First-principles data

PBE+D3(BJ) run on ordered In0.5Ga0.5Se, isolated sheet (remark: doubtful: it includes the strain energy of another functional's geometry) finished: alloy formation energy referenced to the corresponding InSe and GaSe sheets = 5.932 meV atom⁻¹
SevenNet-l3i5 (machine-learned potential) run on InGa5Se6, isolated sheet (remark: doubtful: the cell and its end members may not have kept one structure) finished: alloy formation energy referenced to the corresponding InSe and GaSe sheets = 8.180 meV atom⁻¹
PBE+D3(BJ) run on In5GaSe6, isolated sheet (remark: doubtful: it includes the strain energy of another functional's geometry) finished: alloy formation energy referenced to the corresponding InSe and GaSe sheets = 5.213 meV atom⁻¹